Calculated properties

| Compound | Symmetry | Case | Method | Result |
|---|---|---|---|---|
| Ta₃P₅ | Cmcm, #63 | -1.5% equibiaxial strain in (010) | PET-MAD-S 1.6 (machine-learned potential) | energy relative to the unstrained cell 3.617 meV/atom; mean in-plane stress, positive in tension -1.688 GPa |
| ordered Sc₀.₅Al₀.₅N | P3m1, #156 | -1% equibiaxial strain in (112̄0) | OFR2 | energy relative to the unstrained cell 1.357 meV/atom; mean in-plane stress, positive in tension -2.353 GPa |
| SiC | P3m1, #156 | +1.5% equibiaxial strain in (112̄0) | BEEF-vdW | energy relative to the unstrained cell 7.686 meV/atom; mean in-plane stress, positive in tension 7.765 GPa |
| KGeO₆I | P312, #149 | under uniaxial strain of +1.2% in the [11̄00] direction | r²SCAN | energy relative to the unstrained cell 1.024 meV/atom; uniaxial stress, positive in tension 1.865 GPa |
| Sr2ScO3Cl | P4/nmm | -3% uniaxial strain along [110] | SevenNet-l3i5+D3(BJ) (machine-learned potential) | energy relative to the unstrained cell 7.370 meV/atom; uniaxial stress, positive in tension -4.745 GPa |
| hcp Co | P6₃/mmc, #194 | [11̄00] axis strained by +2%, remaining dimensions unchanged | EAM (force field) | energy relative to the unstrained cell 4.077 meV/atom; uniaxial stress, positive in tension 5.695 GPa |
| ordered Hg₀.₅Zn₀.₅Se₀.₅S₀.₅ | Cc, #9 | under uniaxial strain of +1.2% in the [010] direction | GGA-PBEsol | energy relative to the unstrained cell 0.661 meV/atom; uniaxial stress, positive in tension 0.750 GPa |
| rhombohedral MoS₂ | - | under uniaxial strain of +2% in the [11̄00] direction | rVV10 | energy relative to the unstrained cell 4.006 meV/atom; uniaxial stress, positive in tension 3.582 GPa |
| Mg3Zn2Se5 | I-4m2 | +2% uniaxial strain along [110] | LDA+U | energy relative to the unstrained cell 0.988 meV/atom; uniaxial stress, positive in tension 0.716 GPa |
| SnSi3 | P-4m2 | +1.5% uniaxial strain along [100] | SCAN | energy relative to the unstrained cell 2.272 meV/atom; uniaxial stress, positive in tension 2.057 GPa |
| B₄PAsSb₂ | R3m, #160 | under uniaxial strain of +0.5% in the [112̄0] direction | PET-OMAD-S+D3(BJ) (machine-learned potential) | energy relative to the unstrained cell 0.251 meV/atom; uniaxial stress, positive in tension 1.073 GPa |
| HfMgN₂ | R3̄m, #166 | under uniaxial strain of -1.5% in the [0001] direction | GGA-PBEsol | energy relative to the unstrained cell 2.914 meV/atom; uniaxial stress, positive in tension -5.248 GPa |
| B₅Bi₂As₂Sb | R3m, #160 | -1% equibiaxial strain in (0001) | r2SCAN+SOC | energy relative to the unstrained cell 2.889 meV/atom; mean in-plane stress, positive in tension -2.740 GPa |
| CoMnTe | F4̄3m, #216 | [111] axis strained by +3%, remaining dimensions unchanged | PET-OMat-S (machine-learned potential) | energy relative to the unstrained cell 7.793 meV/atom; uniaxial stress, positive in tension 4.836 GPa |
| PbAgBr₃ | Pm, #6 | +2.4% equibiaxial strain in (001) | r²SCAN | energy relative to the unstrained cell 3.302 meV/atom; mean in-plane stress, positive in tension 0.547 GPa |
| Zn₂AuCaSi | I4mm, #107 | [100] axis strained by -3.6%, remaining dimensions unchanged | PET-OMAD-S (machine-learned potential) | energy relative to the unstrained cell 9.032 meV/atom; uniaxial stress, positive in tension -4.480 GPa |
| hexagonal BaBr₂ | - | under uniaxial strain of -3% in the [11̄00] direction | TM | energy relative to the unstrained cell 3.542 meV/atom; uniaxial stress, positive in tension -1.123 GPa |
| BiSBr | P21/m | +1.6% biaxial strain in the (100) plane | r2SCAN+D3(BJ) | energy relative to the unstrained cell 1.446 meV/atom; mean in-plane stress, positive in tension 0.471 GPa |
| BaCN2 | R-3m | -0.5% biaxial strain in the (0001) plane | SCAN+rVV10 | energy relative to the unstrained cell 0.337 meV/atom; mean in-plane stress, positive in tension -0.354 GPa |
| PdTiZr | P4/nmm, #129 | +1.6% equibiaxial strain in (001) | MACE-MPA-0 (machine-learned potential) | energy relative to the unstrained cell 2.215 meV/atom; mean in-plane stress, positive in tension 1.146 GPa |
| Ag₂RbFrTe₂ | P3̄m1, #164 | under +2.25% shear between [112̄0] and [11̄00] | rev-vdW-DF2 | energy relative to the unstrained cell 0.979 meV/atom; shear stress 0.387 GPa |
| Cu₂BaGeSe₄ | I222, #23 | under biaxial strain of +1.5% in the (001) plane, other dimensions fixed | r²SCAN | energy relative to the unstrained cell 3.075 meV/atom; mean in-plane stress, positive in tension 1.214 GPa |
| ZnLiN | F4̄3m, #216 | under uniaxial strain of -0.5% in the [111] direction | GGA-PBEsol | energy relative to the unstrained cell 0.167 meV/atom; uniaxial stress, positive in tension -0.976 GPa |
| Cu₂SrO₂ | I4₁/amd, #141 | [001] axis strained by +2%, remaining dimensions unchanged | r²SCAN | energy relative to the unstrained cell 3.338 meV/atom; uniaxial stress, positive in tension 3.800 GPa |
| LiLa2AuO2Te2 | P-4m2 | +1.5% biaxial strain in the (001) plane, other dimensions held | GGA-PBEsol | energy relative to the unstrained cell 5.059 meV/atom; mean in-plane stress, positive in tension 2.495 GPa |
| BiZnI | Cmcm, #63 | under uniaxial strain of -0.8% in the [001] direction | rVV10 | energy relative to the unstrained cell 0.233 meV/atom; uniaxial stress, positive in tension -0.253 GPa |
| GaIn₂Y₂N₅ | R3̄m, #166 | -2.25% equibiaxial strain in (101̄0) | GGA-PBEsol | energy relative to the unstrained cell 12.73 meV/atom; mean in-plane stress, positive in tension -7.631 GPa |
| K₃GeSe₃ | C2/m, #12 | -3.6% equibiaxial strain in (010) | DFT-LDA | energy relative to the unstrained cell 13.32 meV/atom; mean in-plane stress, positive in tension -2.184 GPa |
| ordered CdS₀.₇₅Se₀.₂₅ | I4/mmm, #139 | under uniaxial strain of -2% in the [100] direction | MACE-MPA-0 (machine-learned potential) | energy relative to the unstrained cell 2.407 meV/atom; uniaxial stress, positive in tension -1.809 GPa |
| ordered Mg₀.₅Hg₀.₅SnAs₁.₅P₀.₅ | P1, #1 | under biaxial strain of +2.25% in the (001) plane, other dimensions fixed | PET-OMat-S (machine-learned potential) | energy relative to the unstrained cell 8.943 meV/atom; mean in-plane stress, positive in tension 2.128 GPa |
| ordered Sn₀.₂₅Ge₀.₇₅S₀.₅Se₀.₅ | R3m, #160 | -0.5% equibiaxial strain in (0001) | PET-OMat-S (machine-learned potential) | energy relative to the unstrained cell 0.208 meV/atom; mean in-plane stress, positive in tension -0.283 GPa |
| BaSrCa2P2O | I4mm | +1% uniaxial strain along [001], other dimensions held | r²SCAN | energy relative to the unstrained cell 0.694 meV/atom; uniaxial stress, positive in tension 0.881 GPa |